At the r2SCAN level, Ta2Cr3Cu [P63/mmc] shows an electric field gradient V$_{zz}$ at Ta of -3.80 ×10²¹ V/m², a Ta quadrupolar asymmetry parameter η$_{Q}$ of 0.05, a magnitude of the Ta quadrupole coupling constant of 292 MHz, a maximum tantalum nuclear quadrupole resonance (NQR) frequency of 62.5 MHz, an electric field gradient V$_{zz}$ at Cr of -1.98 ×10²¹ V/m² and a Cr quadrupolar asymmetry parameter η$_{Q}$ of 0.50.